DFT results

formula  method  remark  nearest-neighbor Rh distance at the lowest-energy site [Å]  vertical adatom height in the most favourable adsorption site, referenced to the clean surface's outermost atom [Å]  QTAIM (Bader) charge at the minimum-energy site [e]  adatom local spin magnetic moment, magnitude, by Hirshfeld analysis at the energetically most favorable site [Bohr magnetons]
a single Rh adatom on Rh(111) with Bi in a quarter of its top layer  DFT-PBEsol  the added element's arrangement is assumed  2.51  1.24  -0.15  0.00